When the point defect Ti_{V} in orthorhombic V₂NbMoS₈ (Imm2) (site fraction 1/4) is calculated with HSE06+D3(BJ) (remark: doubtful: the cells may be in different spin or electronic states, so their differences needn't come from the stated change), the average DOS within approximately ±0.4 eV of the Fermi level is 0.169 states/eV per atom and the spin polarization near the Fermi level is 27.84 %.

When TaWMoP3 (Pmm2) is calculated with DFT-PBEsol, the average DOS within approximately ±0.4 eV of the Fermi level is 0.362 states/eV per atom.